Calculated properties

Y2Fe6Ge3 in P-62m, #189 | r2SCAN+SOC | orbital moment per Y atom (M ∥ c) -0.003 Bohr magnetons | Y orbital moment for magnetization along the b axis 0.002 Bohr magnetons
Ni3RhPt3 in R-3, #148 | r2SCAN+SOC | orbital moment per Ni atom (M ∥ c) 0.031 Bohr magnetons | orbital moment per Rh atom (M ∥ c) 0.053 Bohr magnetons | orbital moment per Pt atom (M ∥ c) 0.100 Bohr magnetons | μ_orb of Ni (spins ∥ a) 0.038 Bohr magnetons | μ_orb of Rh (spins ∥ a) 0.047 Bohr magnetons | μ_orb of Pt (spins ∥ a) 0.097 Bohr magnetons
CrZrSnO6 in P42nm, #102 | r2SCAN+SOC | μ_orb of Cr (spins ∥ a) -0.030 Bohr magnetons
MgMnAu2 in P4/mmm | r2SCAN+SOC | orbital moment per Mn atom (M ∥ c) -0.013 Bohr magnetons
KGeVSe3 in P21/m, #11 | r2SCAN+SOC | V orbital magnetic moment (spin quantization axis along [0.95 0 1]) -0.016 Bohr magnetons
BaLaCo4As4 in P4/mmm | r2SCAN+SOC | orbital moment per La atom (M ∥ c) -0.006 Bohr magnetons | μ_orb of La (spins ∥ a) 0.010 Bohr magnetons
FeCo4Al5 in P4/mmm, #123 | r2SCAN+SOC | orbital moment per Fe atom (M ∥ c) 0.042 Bohr magnetons | μ_orb of Fe (spins ∥ a) 0.046 Bohr magnetons
YFeNi4 in Cmmm, #65 | r2SCAN+SOC | orbital moment per Y atom (M ∥ c) -0.007 Bohr magnetons | orbital moment per Fe atom (M ∥ c) 0.057 Bohr magnetons | μ_orb of Y (spins ∥ a) -0.007 Bohr magnetons | μ_orb of Fe (spins ∥ a) 0.048 Bohr magnetons
HfFe4B2 in P42/mnm, #136 | r2SCAN+SOC | orbital moment per Hf atom (M ∥ c) -0.021 Bohr magnetons | orbital moment per B atom (M ∥ c) -0.004 Bohr magnetons | μ_orb of Hf (spins ∥ a) -0.024 Bohr magnetons | μ_orb of B (spins ∥ a) -0.004 Bohr magnetons
CrFe2Zn in Cmmm, #65 | r2SCAN+SOC | orbital moment per Fe atom (M ∥ c) 0.050 Bohr magnetons | orbital moment per Zn atom (M ∥ c) -0.001 Bohr magnetons | Fe orbital moment for magnetization along the b axis 0.057 Bohr magnetons | Zn orbital moment for magnetization along the b axis -0.002 Bohr magnetons
Mn3NiPd4 in Fmmm, #69 | r2SCAN+SOC | μ_orb of Ni (spins ∥ a) 0.097 Bohr magnetons | orbital moment per Ni atom (M ∥ c) 0.045 Bohr magnetons
MnNb3Se6 in P6322, #182 | r2SCAN+SOC | orbital moment per Mn atom (M ∥ c) 0.012 Bohr magnetons | μ_orb of Mn (spins ∥ a) 0.023 Bohr magnetons
MnCo3B4 in Pm, #6 | r2SCAN+SOC | Mn orbital magnetic moment (spin quantization axis along [1 0 0.23]) 0.013 Bohr magnetons | Mn orbital moment for magnetization along the b axis 0.011 Bohr magnetons
CrHfTe4 in P2/m, #10 | r2SCAN+SOC | Cr orbital magnetic moment (spin quantization axis along [1 0 0.84]) 0.037 Bohr magnetons | Hf orbital magnetic moment (spin quantization axis along [1 0 0.84]) 0.005 Bohr magnetons | Cr orbital moment for magnetization along the b axis 0.038 Bohr magnetons | Hf orbital moment for magnetization along the b axis 0.008 Bohr magnetons
MnRhPtCu in F-43m | r2SCAN+SOC | m_orb(Mn) for M ∥ [1 −1 1] 0.032 Bohr magnetons | m_orb(Pt) for M ∥ [1 −1 1] -0.006 Bohr magnetons | m_orb(Mn) for M ∥ [110] 0.034 Bohr magnetons
Fe6GaSi in P4/mmm, #123 | r2SCAN+SOC | orbital moment per Si atom (M ∥ c) -0.004 Bohr magnetons | μ_orb of Si (spins ∥ a) -0.003 Bohr magnetons
Fe2NiAl4 in I4/mmm, #139 | r2SCAN+SOC | orbital moment per Fe atom (M ∥ c) 0.042 Bohr magnetons | μ_orb of Fe (spins ∥ a) 0.041 Bohr magnetons
Sc2Fe3Si in R-3m, #166 | r2SCAN+SOC | orbital moment per Fe atom (M ∥ c) 0.053 Bohr magnetons | μ_orb of Fe (spins ∥ a) 0.044 Bohr magnetons
NaGdCr2O8 in I-4m2 | r2SCAN+SOC | orbital moment per Gd atom (M ∥ c) 0.014 Bohr magnetons | μ_orb of Gd (spins ∥ a) 0.014 Bohr magnetons
CrCoAs in Pnma | r2SCAN+SOC | Cr orbital moment for magnetization along the b axis -0.005 Bohr magnetons | Co orbital moment for magnetization along the b axis 0.036 Bohr magnetons | orbital moment per Cr atom (M ∥ c) -0.006 Bohr magnetons
CoPd9Zn2 in P4/mmm, #123 | r2SCAN+SOC | μ_orb of Co (spins ∥ a) 0.085 Bohr magnetons
Pd3Pt in I4/mmm, #139 | r2SCAN+SOC | orbital moment per Pt atom (M ∥ c) 0.183 Bohr magnetons | m_orb(Pt) for M ∥ [110] 0.238 Bohr magnetons
CaCoSi2 in R-3m, #166 | r2SCAN+SOC | orbital moment per Si atom (M ∥ c) 0.001 Bohr magnetons | μ_orb of Co (spins ∥ a) 0.053 Bohr magnetons | μ_orb of Si (spins ∥ a) 0.003 Bohr magnetons
Cu2MnAlSe4 in I-42m | r2SCAN+SOC | orbital moment per Mn atom (M ∥ c) 0.018 Bohr magnetons | orbital moment per Se atom (M ∥ c) 0.006 Bohr magnetons | μ_orb of Mn (spins ∥ a) 0.015 Bohr magnetons | μ_orb of Se (spins ∥ a) 0.006 Bohr magnetons